{"compound": "gaseous GeOF2", "system": "name: difluorooxogermanium", "method": "ωB97M-V//ωB97X-D3(BJ)", "O 2p contribution to the orbital from which the electron is removed in vertical ionisation [%]": 90, "Ge 4p contribution to the orbital from which the electron is removed in vertical ionisation [%]": 5, "r_rms (ionized orbital, vertical ionization) [angstrom]": 1.0}
{"compound": "gaseous BMe(OMe)2", "system": "name: dimethoxy(methyl)borane", "method": "ωB97M-V//ωB97X-D3(BJ)", "O 2p contribution to the orbital from which the electron is removed in vertical ionisation [%]": 77, "H 1s contribution to the orbital from which the electron is removed in vertical ionisation [%]": 15, "C 2p contribution to the orbital from which the electron is removed in vertical ionisation [%]": 7, "r_rms (ionized orbital, vertical ionization) [angstrom]": 1.8}
{"compound": "gaseous SiH2(OEt)2", "system": "name: diethoxysilane", "method": "ωB97M-V//ωB97X-D3(BJ)", "O 2p contribution to the orbital from which the electron is removed in vertical ionisation [%]": 70, "H 1s contribution to the orbital from which the electron is removed in vertical ionisation [%]": 16, "C 2p contribution to the orbital from which the electron is removed in vertical ionisation [%]": 12, "r_rms (ionized orbital, vertical ionization) [angstrom]": 2.0}
{"compound": "gaseous GeH2(OMe)2", "system": "name: dimethoxygermane", "method": "ωB97M-V//ωB97X-D3(BJ)", "O 2p contribution to the orbital from which the electron is removed in vertical ionisation [%]": 77, "H 1s contribution to the orbital from which the electron is removed in vertical ionisation [%]": 15, "C 2p contribution to the orbital from which the electron is removed in vertical ionisation [%]": 6, "r_rms (ionized orbital, vertical ionization) [angstrom]": 1.9}
{"compound": "gaseous ZnMe(OtBu)", "system": "name: (tert-butoxo)(methyl)zinc", "method": "ωB97M-V//ωB97X-D3(BJ)", "O 2p contribution to the orbital from which the electron is removed in vertical ionisation [%]": 73, "C 2p contribution to the orbital from which the electron is removed in vertical ionisation [%]": 17, "r_rms (ionized orbital, vertical ionization) [angstrom]": 1.4}
{"compound": "gaseous GeH(OH)3", "system": "name: trihydroxygermane", "method": "ωB97M-V//ωB97X-D3(BJ)", "O 2p contribution to the orbital from which the electron is removed in vertical ionisation [%]": 86, "H 1s contribution to the orbital from which the electron is removed in vertical ionisation [%]": 12, "r_rms (ionized orbital, vertical ionization) [angstrom]": 1.8}
{"compound": "gaseous OsO3F2", "system": "name: difluorotrioxoosmium", "method": "ωB97M-V//ωB97X-D3(BJ)", "remark": "spin-contaminated", "O 2p contribution to the orbital from which the electron is removed in vertical ionisation [%]": 91, "F 2p contribution to the orbital from which the electron is removed in vertical ionisation [%]": 7, "r_rms (ionized orbital, vertical ionization) [angstrom]": 1.8}
{"compound": "gaseous ZnH(OMe)", "system": "name: hydrido(methoxo)zinc", "method": "ωB97M-V//ωB97X-D3(BJ)", "O 2p contribution to the orbital from which the electron is removed in vertical ionisation [%]": 78, "H 1s contribution to the orbital from which the electron is removed in vertical ionisation [%]": 13, "C 2p contribution to the orbital from which the electron is removed in vertical ionisation [%]": 4, "r_rms (ionized orbital, vertical ionization) [angstrom]": 1.3}